ordered Hg₀.₅Zn₀.₅S₀.₅Se₀.₅ [#6] was studied in PBEsol+D3(BJ), where its calculated energy gap between occupied and unoccupied states equals 0.142 eV.
Within OFR2, a neutral N monovacancy (VN) (next to 3 Ge and 1 Si) in ordered Sn₀.₅Ge₂Si₀.₅N₄ [#216] (28-atom supercell) is found to have a calculated energy gap between occupied and unoccupied states of 0.000 eV.